Simulation summary

When trigonal Sc₂O₂Se (P-3m1, no. 164) is calculated with MACE-MPA-0 (machine-learned potential), the second-order elastic constant C44 is 81.98 GPa, the Hill-averaged Poisson ratio is 0.255, the polycrystalline longitudinal sound velocity is 6.968 km/s, the shear sound speed (polycrystalline) is 3.994 km/s and the Debye characteristic temperature from elastic data is 540.2 K.
We ran PET-OMat-S (machine-learned potential) on rhombohedral Al₃B₄N₇ (R3m, no. 160) and found that its second-order elastic constant C44 is 142.0 GPa, its Hill-averaged Poisson ratio is 0.234, its estimated Vickers hardness (empirical correlation) is 25.05 GPa, its polycrystalline longitudinal sound velocity is 12.02 km/s, its shear sound speed (polycrystalline) is 7.085 km/s and its Debye characteristic temperature from elastic data is 1170 K.
We ran PET-MAD-S 1.6 (machine-learned potential) on trigonal In₂MoZr₃C₂ (P3m1, no. 156) and found that its second-order elastic constant C44 is 78.11 GPa, its Hill-averaged Poisson ratio is 0.235, its polycrystalline longitudinal sound velocity is 5.462 km/s, its shear sound speed (polycrystalline) is 3.215 km/s and its Debye characteristic temperature from elastic data is 409.7 K.
When rhombohedral Tl₂FBr (R-3m, no. 166) is calculated with SevenNet-l3i5 (machine-learned potential), the second-order elastic constant C44 is 11.07 GPa, the Hill-averaged Poisson ratio is 0.358, the polycrystalline longitudinal sound velocity is 1.975 km/s, the shear sound speed (polycrystalline) is 0.928 km/s and the Debye characteristic temperature from elastic data is 100.8 K.
When B2PN (I-42d) is calculated with PET-OMAD-S (machine-learned potential), the second-order elastic constant C44 is 232.7 GPa, the Hill-averaged Poisson ratio is 0.159, the estimated Vickers hardness (empirical correlation) is 31.00 GPa, the polycrystalline longitudinal sound velocity is 12.49 km/s, the shear sound speed (polycrystalline) is 7.956 km/s and the Debye characteristic temperature from elastic data is 1275 K.
We ran PET-OMat-S (machine-learned potential) on trigonal GaNaS₂ (P-3m1, no. 164) and found that its second-order elastic constant C44 is 20.16 GPa, its Hill-averaged Poisson ratio is 0.293, its polycrystalline longitudinal sound velocity is 5.066 km/s, its shear sound speed (polycrystalline) is 2.740 km/s and its Debye characteristic temperature from elastic data is 340.3 K.
We ran GGA-PBEsol on HfInTe2 (R-3m) and found that its second-order elastic constant C44 is -0.29 GPa, its orientationally averaged unscreened plasma frequency is 4.487 eV, its in-plane Drude plasma frequency is 5.062 eV, its ħω_p,c is 3.026 eV, its bulk resistivity × MFP, directional mean is 16.25 10⁻¹⁶ Ω m² and its basal-plane resistivity scaling figure of merit (ρ_0λ) is 12.99 10⁻¹⁶ Ω m².
When rhombohedral ordered In₀.₂₅Al₀.₇₅Sb₀.₇₅As₀.₂₅ (R3m, no. 160) is calculated with GGA-PBEsol, the second-order elastic constant C44 is 24.31 GPa, the Hill-averaged Poisson ratio is 0.286, the estimated Vickers hardness (empirical correlation) is 4.013 GPa, the polycrystalline longitudinal sound velocity is 4.398 km/s, the shear sound speed (polycrystalline) is 2.409 km/s and the Debye characteristic temperature from elastic data is 260.8 K.
When Hf2MnAu (P4/mmm) is calculated with PET-OMat-S (machine-learned potential), the second-order elastic constant C44 is 44.88 GPa, the Hill-averaged Poisson ratio is 0.351, the polycrystalline longitudinal sound velocity is 3.780 km/s, the shear sound speed (polycrystalline) is 1.811 km/s and the Debye characteristic temperature from elastic data is 232.7 K.
We ran PET-OMat-S (machine-learned potential) on tetragonal ordered TiPdZnIn₀.₅Al₀.₅ (P-4m2, no. 115) and found that its second-order elastic constant C44 is 64.32 GPa, its Hill-averaged Poisson ratio is 0.370, its polycrystalline longitudinal sound velocity is 4.665 km/s, its shear sound speed (polycrystalline) is 2.119 km/s and its Debye characteristic temperature from elastic data is 282.1 K.
When tetragonal Ga₂CuAuTe₄ (I-42m, no. 121) is calculated with PET-OMAD-S+D3(BJ) (machine-learned potential), the second-order elastic constant C44 is 25.33 GPa, the Hill-averaged Poisson ratio is 0.371, the polycrystalline longitudinal sound velocity is 3.443 km/s, the shear sound speed (polycrystalline) is 1.561 km/s and the Debye characteristic temperature from elastic data is 174.0 K.
When tetragonal K₂GeMoN₄ (I-4, no. 82) is calculated with MACE-MPA-0 (machine-learned potential), the second-order elastic constant C44 is 16.35 GPa, the Hill-averaged Poisson ratio is 0.344, the polycrystalline longitudinal sound velocity is 4.610 km/s, the shear sound speed (polycrystalline) is 2.246 km/s and the Debye characteristic temperature from elastic data is 290.2 K.
When tetragonal Ba₂SbH (P4/nmm, no. 129) is calculated with PET-MAD-S 1.6 (machine-learned potential), the second-order elastic constant C44 is 15.34 GPa, the Hill-averaged Poisson ratio is 0.217, the polycrystalline longitudinal sound velocity is 3.402 km/s, the shear sound speed (polycrystalline) is 2.046 km/s and the Debye characteristic temperature from elastic data is 211.8 K.
When hexagonal ZnAuNb₄C₂ (P-6m2, no. 187) is calculated with PET-MAD-S 1.6 (machine-learned potential), the second-order elastic constant C44 is 74.23 GPa, the Hill-averaged Poisson ratio is 0.325, the polycrystalline longitudinal sound velocity is 5.235 km/s, the shear sound speed (polycrystalline) is 2.663 km/s and the Debye characteristic temperature from elastic data is 363.4 K.
When tetragonal Al₂BaTe₄ (I422, no. 97) is calculated with PET-OMAD-S (machine-learned potential), the second-order elastic constant C44 is 17.37 GPa, the Hill-averaged Poisson ratio is 0.237, the polycrystalline longitudinal sound velocity is 3.010 km/s, the shear sound speed (polycrystalline) is 1.766 km/s and the Debye characteristic temperature from elastic data is 179.8 K.
We ran vdW-DF3-opt2 on TaVNi2Al2 (P-4m2) and found that its second-order elastic constant C44 is 75.02 GPa, its Hill-averaged Poisson ratio is 0.285, its polycrystalline longitudinal sound velocity is 5.951 km/s, its shear sound speed (polycrystalline) is 3.262 km/s and its Debye characteristic temperature from elastic data is 438.9 K.
We ran GGA-PBEsol on cubic InCuAuZr (F-43m, no. 216) and found that its second-order elastic constant C44 is 64.59 GPa, its orientationally averaged unscreened plasma frequency is 4.992 eV, its bulk resistivity × MFP, directional mean is 13.91 10⁻¹⁶ Ω m² and its Hill-averaged Poisson ratio is 0.381.
When hexagonal AlCu₂Ti (P6₃/mmc, no. 194) is calculated with SevenNet-0 (machine-learned potential), the second-order elastic constant C44 is 23.64 GPa, the Hill-averaged Poisson ratio is 0.390, the polycrystalline longitudinal sound velocity is 5.242 km/s, the shear sound speed (polycrystalline) is 2.228 km/s and the Debye characteristic temperature from elastic data is 309.0 K.
When tetragonal NiLaP (I4₁md, no. 109) is calculated with MACE-MPA-0 (machine-learned potential), the second-order elastic constant C44 is 51.99 GPa, the Hill-averaged Poisson ratio is 0.284, the polycrystalline longitudinal sound velocity is 5.117 km/s, the shear sound speed (polycrystalline) is 2.810 km/s and the Debye characteristic temperature from elastic data is 348.9 K.
When Sc3Pt2 (P-3m1) is calculated with PET-OMat-S (machine-learned potential), the second-order elastic constant C44 is 49.37 GPa, the Hill-averaged Poisson ratio is 0.327, the polycrystalline longitudinal sound velocity is 4.379 km/s, the shear sound speed (polycrystalline) is 2.222 km/s and the Debye characteristic temperature from elastic data is 270.5 K.
We ran PET-OMat-S (machine-learned potential) on rhombohedral Al₄CoAs₄Se (R3m, no. 160) and found that its second-order elastic constant C44 is 25.58 GPa, its Hill-averaged Poisson ratio is 0.281, its polycrystalline longitudinal sound velocity is 5.106 km/s, its shear sound speed (polycrystalline) is 2.819 km/s and its Debye characteristic temperature from elastic data is 328.6 K.
We ran GGA-PBEsol on cubic ordered LaIn₀.₅Al₀.₅ (Fm-3m, no. 225) and found that its second-order elastic constant C44 is 45.22 GPa, its orientationally averaged unscreened plasma frequency is 3.087 eV, its bulk resistivity × MFP, directional mean is 31.59 10⁻¹⁶ Ω m² and its Hill-averaged Poisson ratio is 0.300.
When tetragonal Fe₈Mo (I4/mmm, no. 139) is calculated with PET-OMat-S (machine-learned potential), the second-order elastic constant C44 is 102.0 GPa, the Hill-averaged Poisson ratio is 0.298, the polycrystalline longitudinal sound velocity is 5.764 km/s, the shear sound speed (polycrystalline) is 3.093 km/s and the Debye characteristic temperature from elastic data is 449.8 K.
We ran MACE-MPA-0 (machine-learned potential) on rhombohedral Ag₂AuPt (R3m, no. 160) and found that its second-order elastic constant C44 is 26.17 GPa, its Hill-averaged Poisson ratio is 0.371, its polycrystalline longitudinal sound velocity is 3.465 km/s, its shear sound speed (polycrystalline) is 1.567 km/s and its Debye characteristic temperature from elastic data is 204.0 K.